tin nitride (Sn3N4) (I-43d, no. 220); PBE; volumetric mass density 6.392 g/cc; mean NN distance 2.076 Å; a-axis length 7.538 Å; Sn-site bond length averaged over the 4 nearest neighbours 2.076 Å [measured: Sn3N4 (γ, spinel, Fd-3m): density 7.42 g/cm³]
GaBP2 (P-4m2); r²SCAN; elastic Debye temperature θ_D 645.2 K
GeSi3O8 (Cmmm, no. 65); PET-OMat-S (machine-learned potential); atomic volume 8.5 A^3/atom
AuCuIn2Sn4 intermetallic (P-3m1, no. 164), -2.4% (10-10) biaxial strain; r²SCAN; unit cell dimension c 11.43 Å; volumetric mass density 8.187 g/cc; mean NN distance 2.775 Å; shortest bond length from Au to its first coordination sphere 2.822 Å; maximum first-shell Au–neighbour separation r_max 2.957 Å; strain along the (10-10) plane normal 2.718 %
TiTaAl2 intermetallic (Pmmm, no. 47), at 6 GPa; PBE; average DOS within approximately ±0.2 eV of the Fermi level 0.629 states/eV per atom; mean Fermi velocity ⟨v_F⟩ 4.214 10⁵ m/s
AlB2N2P (Cm, no. 8); PBE+D3(BJ) (remark: doubtful); hole effective mass m_h* harmonically averaged over directions 0.515 m₀
Mg5Zn3O8 (R3m), -1.5% biaxial strain in the (0001) plane; PBEsol; a-axis length 2.952 Å; unit cell dimension c 59.03 Å; volumetric mass density 4.984 g/cc; mean NN distance 2.095 Å; shortest bond length from Mg to its first coordination sphere 2.081 Å; maximum first-shell Mg–neighbour separation r_max 2.097 Å
LiMg2Ga (Fm-3m); vdW-DF-C09; bulk modulus B 41 GPa
y-Y2Si2O7; PBEsol; static relative permittivity 9.9
antifluorite K2Se (Fm-3m, no. 225), +3% biaxial strain in (001), no Poisson relaxation; PBEsol; mean NN distance 3.365 Å; shortest bond length from Se to its first coordination sphere 3.365 Å; maximum first-shell Se–neighbour separation r_max 3.365 Å
Al3In3N5P (P3m1, no. 156), +2.4% (0001) biaxial strain; PET-OMAD-S (machine-learned potential); atomic volume 14.4 A^3/atom
C15 CaPd2 (Fd-3m), at 8 GPa; r²SCAN; atomic volume 17.7 A^3/atom